ωB97X-D3(BJ) gives gaseous BH(OEt)⁻ (singlet, anion of: ethoxohydridoboron) a Hirshfeld charge on B of -0.46 e, a Hirshfeld partial charge on the terminal hydrogen bound to the central boron of -0.16 e and a q$_{Hirshfeld}$(OEt) of -0.38 e.
rev-vdW-DF2 gives a single Cu adatom on Mo(110), with half a layer of O in threefold hollows (2×1) (remark: the same calculation in r2SCAN+rVV10 missed its lab check on barriers) a hopping diffusion barrier E$_{hop}$ along the lowest-barrier direction of 0.304 eV and a hopping diffusion barrier E$_{hop}$ along the next-easiest direction after the easiest of 1.292 eV.
DFT (r2SCAN) predicts that the N interstitial adjacent to the O interstitial in 4H-SiC (4H polytype, charge +1, Cs symmetry, local vibrational mode: the highest of 5 found about its light atoms) has a harmonic wavenumber shift Δν for ¹⁵N-for-¹⁴N substitution at the defect's nitrogen atom of -32.5 cm^-1, a harmonic ¹⁶O → ¹⁸O isotope shift for the defect O atom of -2.7 cm^-1 and a ¹²C→¹³C isotope shift of the harmonic frequency for one C atom 1.44 Å from the defect's N of -8.2 cm^-1.
ωB97M-V/C-PCM//B3LYP-D4 gives the HF$_{2}$⁻-induced Si-Si cleavage of Si(OSiH$_{3}$)$_{2}$(SiH$_{3}$)-SiH$_{3}$ in water (a cluster model of the Si side of the Si/native oxide interface) (3 additional explicit water molecules, 1 M etchant, associative mechanism) (remark: this method missed its lab check; B3LYP-D4 and ωB97M-V disagree, so the saddle may be misplaced) a Δ‡G at 25 °C (greatest increase from the reactants or any preceding local minimum) of 60.8 kJ mol⁻¹ and a common logarithm of the transition-state theory (TST) rate per bond per second in 1 molar etchant at 25 °C of 2.1.
r2SCAN-D4/SMD//B3LYP-D4 gives OH⁻-induced Si–Si cleavage of Si(SiH$_{3}$)$_{2}$(OH)-SiH$_{3}$ in water (cluster model for Si) (1 further explicit water, etchant at 1 mol/L, associative path) (remark: this method missed its lab check; the change with temperature is unreliable; with so few waters the separated reactants lie too high, so the etchant seems too reactive) a common logarithm of the transition-state theory (TST) rate per bond per second in 1 molar etchant at 80 °C of 3.4.
r2SCAN-D4/SMD//B3LYP-D4 gives the aqueous cleavage of the Si-O bond of Si(CH3)3-OSi(OH)3 (a cluster model of a silylated oxide or low-k film) by water (helped by F⁻) (3 further explicit waters, etchant at 1 mol/L, direct path with no adduct) (remark: this method missed its lab check; the change with temperature is unreliable) a common logarithm of the transition-state theory (TST) rate per bond per second in 1 molar etchant at 80 °C of -5.1.
HSE06 on r2SCAN geometries predicts that a Ga atom (bonded to 4 O; 3.56 Å from the defect) at an O vacancy holding two H (charge +2; as one H on metal and a hydroxyl; the missing O was bonded to 1 In, 1 Ga and 2 Zn; nearest metals Ga at 1.7 Å, Zn at 2.1 Å, Zn at 2.3 Å, In at 2.8 Å and Ga at 3.5 Å) in amorphous InGaZnO_x (In/Ga/Zn molar ratio 1/3/2) (remark: such values missed their lab check; a learned potential made the glass) has a C_Q(⁷¹Ga) of 7.0 MHz.
ωB97X-D3(BJ) predicts that gaseous Bi(NMe2)3⁺ (doublet, cation of: tris(dimethylamido)bismuth) has a Hirshfeld charge on Bi of 0.69 e, a q$_{min}$ (Hirshfeld, one NMe2 ligand) of -0.04 e, a highest net Hirshfeld charge of any dimethylamide ligand of 0.37 e, a Hirshfeld spin on Bi of 0.00, a lowest spin population (Hirshfeld) on an individual dimethylamide ligand of 0.00 and a highest Hirshfeld fragment spin population among the dimethylamido ligands of 0.96.
DD-PBE0 on HSE06 geometries predicts that Al on N's site in wurtzite AlN [P63mc] (charge +1, spin 3/2, about C3v symmetry, nucleus: Al with 4 N at 1.85 to 1.95 Å and 1 Al at 2.61 Å, 4.58 Å from the atom with the most spin, mean of 3 alike) has a site spin magnetisation (Voronoi-cell integration) of 0.011 electrons.
PBE0-D3(BJ)/SMD//B3LYP-D4 with no outer waters predicts that the aqueous conversion of [PbCl3]⁻ (trigonal pyramidal, singlet) to [PbCl3(H2O)]⁻ (seesaw, singlet) (mass-balanced with liquid-phase water) (remark: not checked against measurements) has a ΔG° at 25 °C of 27.2 kJ mol⁻¹.
r2SCAN with spin–orbit coupling + Boltzmann transport with a constant mean free path gives tetragonal LaRh$_{2}$P$_{2}$ [P4/nmm, No. 129] (r2SCAN-optimized geometry) (remark: not checked against measurements) a three-axis-averaged transverse orbital Δρ/ρ(0) at Bℓ = 100 T nm (ℓ the mean free path) of 1.5 %, a three-axis-averaged transverse orbital Δρ/ρ(0) at Bℓ = 1000 T nm (ℓ the mean free path) of 44 %, a longitudinal orbital MR ratio [ρ(B) − ρ(0)]/ρ(0) at Bℓ = 100 T nm, three-axis mean of 0.62 % and a longitudinal orbital MR ratio [ρ(B) − ρ(0)]/ρ(0) at Bℓ = 1000 T nm, three-axis mean of 11 %.
r2SCAN + dilute-defect thermodynamics gives trigonal Pd$_{2}$Al$_{3}$ [P-3m1, No. 164] (off-stoichiometric, +0.2 at.% Al) (remark: this method missed its lab check on diffusion in compounds) an effective activation energy for Al-vacancy-mediated diffusion in the basal plane at 300 °C (formation + migration) of 3.35 eV, an effective activation energy for Pd-vacancy-mediated diffusion in the basal plane at 300 °C (formation + migration) of 2.83 eV, a basal-plane apparent activation energy for diffusion by the Al interstitial mechanism at 300 °C, formation plus migration of 1.43 eV and a basal-plane apparent activation energy for diffusion by the Pd interstitial mechanism at 300 °C, formation plus migration of 3.15 eV.
a collision-limit estimate on CCSD(T)//PBE0-D3(BJ) gives the gas-phase reaction SnF4(NMe3) → SnF4 + NMe3 (remark: not checked against measurements) a common logarithm of an upper bound on the high-pressure-limit rate constant in s⁻¹ at 200 °C of 2.6, a common logarithm of an upper bound on the high-pressure-limit rate constant in s⁻¹ at 300 °C of 5.4 and a common logarithm of an upper bound on the high-pressure-limit rate constant in s⁻¹ at 400 °C of 7.3.
CCSD(T)//ωB97X-D3(BJ) predicts that gaseous BH2(vinyl) (name: vinylborane) (remark: not checked against measurements) has a vertical ionisation energy (VIE) of 11.02 eV, an adiabatic ionisation energy of 10.12 eV, a vertical electron affinity (VEA) of 0.07 eV, an adiabatic electron affinity (AEA) of 0.30 eV and a vertical detachment energy (VDE) of the anion of 0.30 eV.
DFT-PBEsol gives the Na interstitial in monoclinic InGaZnO$_{4}$ [P2/m, No. 10] (cation-ordered structure, lowest-energy configuration along the migration path) (remark: a rival form or path lies close; not checked against measurements) a relaxation volume (charge state +1, electron reservoir at the VBM) of 10.7 Å³ and a relaxation volume in charge state +1 with the Fermi level at the conduction band minimum of 14.1 Å³.
r2SCAN+rVV10 gives cubic zinc-blende Al$_{0.67}$Sc$_{0.33}$N with Ti substituted on 6.25% of the cation sites and 2.08% of the cation sites left vacant for charge compensation (stress-free, Al$_{28}$Sc$_{16}$Ti$_{3}$N$_{48}$ SQS supercell, one configuration) an ECN of Al of 4.0, a mean interatomic distance from Al to its bonded neighbors of 1.910 Å, an ECN of Sc of 4.0, a mean interatomic distance from Sc to its bonded neighbors of 2.074 Å, an ECN of Ti of 3.9 and a mean interatomic distance from Ti to its bonded neighbors of 1.912 Å.